Computed values

According to DFT-HSE06, Sr5Se4Te (space group Immm) has a calculated lowest direct band-gap energy E<sub>dir</sub> of 2.957 eV, a hole effective mass m<sub>h</sub>* harmonically averaged over directions of 0.467 m0, a Hill-averaged shear modulus G<sub>H</sub> of 27.15 GPa, a Hill-averaged Young's modulus of 66.83 GPa, a Hill-averaged Poisson ratio of 0.231 and a speed of sound (longitudinal, polycrystalline) of 4.128 km/s.